Calculated properties

- ordered Sc₀.₇₅In₀.₂₅N in Pm3̄m: PBE density 5.332 g/cm³, mean distance to the nearest neighbour 2.283 Å, lattice constant a 4.566 Å, mean distance from Sc to its 6 nearest neighbours 2.283 Å, mean distance from In to its 6 nearest neighbours 2.283 Å